Computed values

We ran MACE-MPA-0 (machine-learned potential) on MgCd2Se3 (C2) (remark: doubtful: a label or description may not fit the structure that was computed) and found that its energy of mixing from CdSe and MgSe in the P3121 structure is 35.96 meV/atom.